DFT (r2SCAN) gives Ge on As's site in zinc-blende InAs (F-43m) (charge -1) a nearest-neighbor Ge–In distance (4 In atoms) of 2.59 angstrom.